Simulation summary

strontium difluoride (SrF2) in No. 225, fluorite structure, (001)[110] shear, other stress components relaxed by PBEsol (remark: not checked against measurements; in r2SCAN an instability sets in before the peak) -> γ_eng at τ_peak 26.5 %
tin(IV) sulfide (SnS2) in No. 164, 1T phase, slip plane (0001), shear direction [1-100], remaining stresses relaxed to zero by rev-vdW-DF2 (remark: not checked against measurements; the indices depend on the axes' setting, which may be turned 180° about c from the usual one) -> γ_eng at τ_peak 8.8 %
indium(III) phosphide (InP) in No. 186, wurtzite, (10-10)[-12-10] shear, all other stress components relaxed by RPBE (remark: not checked against measurements) -> γ_eng at τ_peak 28 %
elemental silver (Ag) in No. 225, sheared along [001] on (110), cell otherwise free to relax by r2SCAN (remark: not checked against measurements; in r2SCAN an instability sets in before the peak) -> γ_eng at τ_peak 23 %